compound, space group, case, method, remark, result
triclinic C12H4F4At2O2, "P-1, No. 2", -, rVV10, -, cell volume per atom 14 Å3/atom
hexagonal Rh3CaGe2, "P6/mmm, No. 191", -, PET-MAD-S 1.6 (machine-learned potential), -, G_Hill 82.99 GPa; VRH Young's modulus 208.8 GPa; elastic stiffness coefficient c11 229.9 GPa; elastic stiffness coefficient c12 62.90 GPa; elastic stiffness coefficient c13 106.6 GPa; elastic stiffness coefficient c33 318.8 GPa
hexagonal Al3Cu, "P6_3/mmc, No. 194", fixed RhAl3 cell, LDA, -, density of states within about 0.2 eV of the Fermi energy 0.395 states/eV per atom
V4C2InSn, P-6m2, -, PBEsol, -, ΔHf -0.4 eV atom⁻¹
Sr2Cr2O5, Pmmm, spins ferromagnetic, optB86b-vdW, doubtful, net magnetic moment μ 0.5 μ_B/atom
MgHgZn2Se2S2, Cm, -, PBEsol, -, cell volume per atom 23 Å3/atom
rhombohedral RhCsS2, "R-3m, No. 166", -, PET-OMat-S (machine-learned potential), -, elastic stiffness coefficient c44 29.02 GPa; Poisson's ratio νH in the Hill approximation 0.276; polycrystalline P-wave velocity 4.319 km s⁻¹; isotropic aggregate VS 2.404 km s⁻¹; elastic-constant Debye temperature TD 281.1 K
rhombohedral Al3Ga4SbAs6, "R3m, No. 160", -, SG4, -, ΔHf -0.2 eV atom⁻¹
In4CuO7, C2/m, -, PBEsol, -, cell volume per atom 14 Å3/atom
tetragonal MnPdRhFe, "I-4m2, No. 119", at 9 GPa, LDA (VWN), -, density of states within about 0.2 eV of the Fermi energy 0.914 states/eV per atom; mean carrier speed at the Fermi energy 2.723 10⁵ m/s; maximum site-projected spin moment 2.894 Bohr magnetons
hexagonal Ni7V, "P-6m2, No. 187", -, mBEEF, doubtful: it includes the strain energy of another functional's geometry, ΔHf 0.0 eV atom⁻¹
Sc2S2Se, Immm, -, HSE06, -, distance from Se to its farthest first-shell neighbor 2.698 Å